Simulation summary

Compound	Symmetry	System	Functional	Remark	Substitutional energy [eV]
LuAu2In	Fm-3m	Zn-on-Au substitution (ZnAu), 1 in 16	r²SCAN	-	0.77
TaMoS4	P-6m2	Nb substituting for Mo, 1 in 4	PET-OMat-S (machine-learned potential)	doubtful: it includes the strain energy of another functional's geometry	-0.67
SnSi2Ge3	P3m1	Sb-on-Ge substitution (SbGe) (next to 1 Si and 3 Sn), 1 in 12	PET-OMat-S (machine-learned potential)	-	0.58
fluorite-type cobalt disilicide	Fm-3m	Au-on-Co substitution (AuCo), 1 in 8	r2SCAN+rVV10	-	1.83
Pb3Se2Te	C2/m	Na-on-Pb substitution (NaPb) (site 2 of 2), 1 in 15	PET-OMat-S (machine-learned potential)	-	-0.75
Si3C2Ge	P2_1	P-on-Ge substitution (PGe), 1 in 4	r²SCAN	-	-0.48
TiNbB2	Amm2	Zr-on-Nb substitution (ZrNb), 1 in 7	DFT-LDA	doubtful: it includes the strain energy of another functional's geometry	0.60
SrAl4	I4/mmm	Ba-on-Sr substitution (BaSr), 1 in 5	r²SCAN	doubtful: it includes the strain energy of another functional's geometry	0.04
GeC (germanium carbide)	Cm	Sb-on-Ge substitution (SbGe) (site 5 of 5), 1 in 15	AM05	doubtful: it includes the strain energy of another functional's geometry	3.04
BIBO (BiBO)	-	Sn-on-B substitution (SnB) (3-fold site), 1 in 12	GGA-PBEsol	-	4.52
soda niter (sodium nitrate)	-	Ca-on-Na substitution (CaNa), 1 in 8	GGA-PBE	-	-1.25
Ge2STe	Cm	C-on-Ge substitution (CGe) (site 4 of 4), 1 in 16	RPBE	doubtful: it includes the strain energy of another functional's geometry	3.56
TaNb3N4	Cm	C-on-N substitution (CN) (next to 6 Nb), 1 in 12	MACE-MPA-0 (machine-learned potential)	-	2.14
B20 cobalt monosilicide	P2_13	Fe-on-Co substitution (FeCo), 1 in 16	SevenNet-l3i5 (machine-learned potential)	-	0.28
delta-AuSn	P6_3/mmc	Zn-on-Sn substitution (ZnSn), 1 in 16	GGA-PBE	-	0.32
Hg2ZnTe3	C2	Ag-on-Hg substitution (AgHg), 1 in 8	GGA-PBE	-	0.48
rock-salt lithium chloride	Fm-3m	Pb-on-Li substitution (PbLi), 1 in 16	PET-OMat-S (machine-learned potential)	-	4.44
CaZn2Sb2	P-3m1	Al substituting for Zn, 1 in 12	GGA-PBE	-	0.46
SiGe	Cm	Bi-on-Ge substitution (BiGe) (site 2 of 7), 1 in 21	PET-OMAD-S (machine-learned potential)	-	1.38
cubic antiperovskite Sr3PbO	-	F-on-O substitution (FO), 1 in 7	GGA-PBE	-	0.55
TaSiC2	P3m1	Al-on-Si substitution (AlSi) (site 3 of 3), 1 in 9	PET-OMAD-S (machine-learned potential)	-	-0.32
Sn2Ge3Si3	P3m1	In-on-Ge substitution (InGe) (site 3 of 3), 1 in 12	r2SCAN+D3(BJ)	doubtful: it includes the strain energy of another functional's geometry	0.71
AlB4Sb5	Cm	P substituting for Sb (site 2 of 5), 1 in 15	PET-OMAD-S (machine-learned potential)	-	-0.81
KIF4 (potassium tetrafluoroiodate)	Fmmm	S-on-I substitution (SI), 1 in 4	GGA-PBEsol	-	0.82